HSE06 at r2SCAN's lattice gives a hydrogen–aluminum defect pair (Hᵢ–Al_Hf) in monoclinic hafnia (q = -2, point group C1) an interatomic distance d_H–Hf from the defect H, averaged over 2 adjacent Hf atoms of 2.094 angstrom and an interatomic distance d_Al–O from the defect Al, averaged over 2 adjacent O atoms of 1.883 angstrom.
HSE06 on r2SCAN geometries predicts that a Ga atom (neighbours O at 1.78, 1.80, 1.91 and 1.93 Å; nearest metal Ga at 2.95 Å; 4.72 Å from the defect) at an O vacancy (charge +1; the missing O was bonded to 1 In and 2 Ga; nearest metals Ga at 1.7 Å, In at 2.1 Å, Ga at 2.6 Å, Ga at 2.6 Å and Ga at 3.4 Å) in amorphous In-Ga-Zn-O (In:Ga:Zn = 2:3:1) (remark: not checked against measurements; a learned potential made the glass; this method's Ga and In couplings were 30 to 70% too small in two measured radicals; the isotropic part lacks core polarization; this form is never the stable one in HSE06) has a ⁶⁹Ga Fermi-contact hyperfine constant of 70.8 MHz, a smallest-magnitude principal value of the ⁶⁹Ga hyperfine tensor of 67.5 MHz, an intermediate-magnitude ⁶⁹Ga A-tensor principal component of 67.9 MHz and a ⁶⁹Ga hyperfine principal value (largest in magnitude) of 76.9 MHz.
r2SCAN+rVV10 predicts that an O atom (in C2H6InO3; bonded to C, O and In) of the adsorbed product of the step O-InMe2* + O3 → O-InMe(OOOMe)* (earlier: InMe3 binds at O-H and loses Me as CH4) on low-cristobalite SiO₂ (101) facet terminated by single silanols at 4.9/nm² (0.61 nm⁻² coverage) (remark: the product may have lower forms) has a bonded O–C distance of 1.43 angstrom, a bonded O–O distance of 1.47 angstrom, a bonded O–In distance of 2.48 angstrom and a Δz above the uppermost heavy atom of the adsorbate-free surface of 2.7 angstrom.
r2SCAN+rVV10 predicts that ZrO₂ in the monoclinic P21/c phase (in-plane lattice fixed to the polar phase's (111) plane at -3% biaxial strain, most stable orientation of this phase) (remark: not checked against measurements) has a mean strain-clamped static permittivity, electronic plus ionic of 20.4, an out-of-plane static dielectric constant at constant strain, long axis about 55° and twofold axis about 55° off the film normal, the normal lying in its acute angle of 22.0, an ε∞ (mean) of 4.95, a lowest principal clamped static permittivity ε^S of 15.8, an intermediate principal value of the clamped static dielectric tensor of 20.7 and a largest principal static dielectric constant at fixed strain of 24.7.
r2SCAN-D4//ωB97X-D3(BJ) gives gaseous Ti(OH) (name: hydroxotitanium) (remark: the doublet is spin-contaminated, so the true gap may differ much; a ground state's spin is unsure) a ΔE_elec (doublet − quartet) of 0.34 eV.
r2SCAN+rVV10 gives a Hf atom (in C11H13Hf; bonded to H and 11 C, and to 3 Mo of the surface) of reacted HfCp2Me2 (split into C11H13Hf (on Mo) and CH3 (on Mo)) on clean Mo(110) surface (0.89 nm⁻² coverage) (remark: other products may be lower) a bonded Hf–H distance of 2.16 angstrom, a shortest Hf–C bond of 2.30 angstrom, a longest Hf–C bond length of 2.56 angstrom, a distance from Hf to the nearest surface Mo atom of 3.00 angstrom, a maximum bond length r_max(Hf–Mo_surf) of 3.40 angstrom and a Δz above the uppermost heavy atom of the adsorbate-free surface of 2.8 angstrom.
DD-PBE0 on r2SCAN+rVV10 geometries gives rutile TiO2 with 1 Ge for Ti in 8 formula units (stress-free, space group C2/m) (remark: not checked against measurements) a computed bandgap of 3.1 eV.
a collision-limit estimate on CCSD(T)//PBE0-D3(BJ) predicts that the gas-phase reaction [Cu(OMe)]2 → 2 Cu(OMe) (remark: not checked against measurements; a large T1 diagnostic) has an upper limit of log10 k∞ (k∞ in s⁻¹) at 200 °C of -6.9, an upper limit of log10 k∞ (k∞ in s⁻¹) at 300 °C of -2.6 and an upper limit of log10 k∞ (k∞ in s⁻¹) at 400 °C of 0.4.
r2SCAN+rVV10 predicts that the reaction Ru(PhEt)(Et-chd) → Ru(PhEt)* + Et-chd* (Ru(PhEt)(Et-chd) = (1-ethyl-1,4-cyclohexadiene)(ethylbenzene)ruthenium) at a full inhibitor layer of acetylacetone (enol) (bound by Hacac → C5H7O2* + ½ H2; 2.5 per nm²), less one molecule per cell, on bare Ru(0001) (1.57 nm² cell) (remark: not checked against measurements; a spectator ligand has slipped on or left its metal; the inhibitors move aside, over an unknown barrier) has a final-state energy with products adsorbed, relative to reactants at infinite separation of -1.03 eV.
rev-vdW-DF2 gives Ir₂Al₉ [P2₁/c] an E_form of -0.5 eV per atom.
r2SCAN meta-GGA predicts that S substituting for Si at the (211) twin boundary in C11b MoSi2 (substituting on the most open Si site, one solute atom per 0.85 nm²) (remark: not checked against measurements) has an impurity segregation energy with respect to a substitutional lattice site in bulk MoSi₂ (negative if bound) of -0.89 eV.
HSE06 hybrid DFT gives O vacancy decorated with 2 H atoms near the amorphous SiO₂/amorphous InGaZnO₄ interface (5.6 Å deep in a-SiO₂, measured from interface 1) (remark: one site in one model; the passivant doesn't stay bonded at the defect; includes a wider rearrangement of the stack; an unsure charge correction; not checked against measurements) a passivation energy gain relative to 2 free H atoms (positive = bound), for the Fermi level at EV in a-InGaZnO₄ of 10.78 eV, a total energy gain from adding 2 free H atoms, with the Fermi level in the middle of the gap of amorphous InGaZnO₄ of 8.16 eV and an energy required to remove 2 H as free atoms, with EF at the CBM of amorphous InGaZnO₄ of 5.53 eV.
rev-vdW-DF2 predicts that the transition state of hydrogen in-diffusion at the (111) surface of copper (between the most stable adsorbed and absorbed (≤ 2.15 Å deep) states of H, at 2.0 atoms/nm²) has a greatest distance moved by a host atom of 0.12 angstrom and a lattice distortion energy of the host of 0.16 eV.
CCSD(T)//PBE0-D3(BJ) gives the gas-phase reaction SiH3Cl → SiH2Cl + H (remark: not checked against measurements) an enthalpy of reaction at 298 K of 384.9 kJ/mol.
B3LYP-D4/C-PCM predicts that transition state 3 in the aqueous-phase In–P scission of the InP model cluster InCl₂(H₂O)-PH₂ by HBr (3 further explicit waters, etchant at 1 mol/L, its parts already together, a path on which the metal first binds the new group; at this point: In-P breaks) has an indium–phosphorus separation along the bond to the leaving group of 3.847 angstrom and an imaginary frequency magnitude of 68 cm-1.
B3LYP-D4/C-PCM with no outer waters predicts that aqueous [VO(C2H5NO2)(OH)2(H2O)2]⁺ (distorted octahedral, singlet, ligand bound by 1 carboxyl O, protonated at amine N; ligand, in any protonation state: glycinate) has a V-O(carboxy) bond length of 2.000 angstrom, a V–oxo bond length of 1.568 angstrom, a min. bond length (V-OH) of 1.787 angstrom, a longest V–OH bond of 1.807 angstrom, a r_min(V–O_water) of 2.200 angstrom and a largest V–Ow bond distance of 2.350 angstrom.
r2SCAN meta-GGA gives an O atom (bonded to 1 In, 1 Ga and 1 Zn; 3.38 Å from the defect) at an O vacancy holding two H (charge 0; as two H on metals; the missing O was bonded to 2 In and 1 Ga; nearest metals Ga at 1.9 Å, In at 2.0 Å, In at 2.5 Å, Zn at 3.1 Å and Ga at 3.4 Å) in amorphous InGaZnO4 (cooled at 3 K/ps) (remark: such values missed their lab check; a learned potential made the glass) a ¹⁷O quadrupole coupling C_Q (eQV_zz/h) of 5.56 MHz and an asymmetry parameter of the nuclear quadrupole interaction of 0.49.
HSE06 ΔSCF on r2SCAN+rVV10 geometries gives a surface In atom (bonded to 3 P, and to Cl of the adsorbate; 0.3 Å below the adsorbate-free surface's top heavy atom) beside the adsorbed product of the step HfCl4 → HfCl3* + Cl* on bare InP(110) (coverage 0.68 per nm²) (remark: its lab check passed, but had no case like this; its calibration, in a metal, may not carry over; the product may have lower forms) an In 3d5/2 core ionization energy (relative to the vacuum level of the surface with no adsorbate, calibrated using one experimental peak) of 449.26 eV.
PBEsol on rescaled r2SCAN geometries gives boron at an interstitial site (Bᵢ) in scandium trialuminide [Pm3̄m] (energetically preferred site, B with 4 Al and 2 Sc neighbors, B₂H₆ as the B source, H₂ released) (remark: not checked against measurements) a heat of solution without zero-point correction of 1.62 eV and an E_sol incl. r2SCAN ZPE of 1.31 eV.
PBEsol + Landauer transport gives the (21-32) twin boundary in hcp Re (remark: the same calculation in r2SCAN missed its lab check) an AR of 1.16 fΩ m², a 1 − T̄ (T̄ = mean electron transmission probability) of 58.3 % and a G/A (Landauer) of 0.5045 ×10¹⁵ S/m².
r2SCAN meta-GGA gives diamond-structure Si (Fd-3m) in which Bi replaces 0.781% of the atoms (N_Bi = 3.9×10²⁰ cm⁻³) (neutral dopants in a periodic supercell, undoped r2SCAN lattice parameters, without SOC) (remark: not checked against measurements) an EF − EC of 0.156 eV.
DFT-LDA predicts that antipolar orthorhombic Pbca HfO₂ with a calcium cation fraction of 3.12% and a compensating oxygen-vacancy concentration of 1.56% of O sites (in-plane cell vectors of the polar phase's (111) plane scaled by +2% biaxial strain, own orientation of lowest energy, one special quasi-random Hf₃₁CaO₆₃ cell) (remark: not checked against measurements) has a shortest pseudocubic lattice parameter of 5.010 angstrom, an intermediate edge length of the pseudocubic cell of 5.054 angstrom and a pseudocubic long-axis length of 5.229 angstrom.
RPBE//r2SCAN+rVV10 predicts that the reaction N-SiH2Cl* + NH3 → N-SiH2(NH2)* + HCl (co-reactant's ligand exchange; following N-H* + SiH2Cl2 → N-SiH2Cl* + HCl; the grafted Si is bonded to one NH of the surface) on β-Si3N4(0001) with 6.0 NH2 and 6.0 NH per nm² (1.50 nm² cell) (remark: not checked against measurements) has a binding energy before reaction (negative if bound) of -0.01 eV, an energy of reaction between isolated reactants and isolated products of 0.64 eV, an E_rxn with the gaseous product still adsorbed, relative to the separated reactants of 0.62 eV and an energy cost of desorbing the gaseous product from the surface of 0.02 eV.
RPBE-D3//r2SCAN+rVV10 gives AlMe3 adsorbed on AlN(10-10), with one OH on each top Al and one H on each top N (1.08 intact molecules per nm²) (remark: not checked against measurements; the surface is metastable, as it has a lower form) an adsorption energy with respect to half a free trimethylaluminium dimer of -0.74 eV.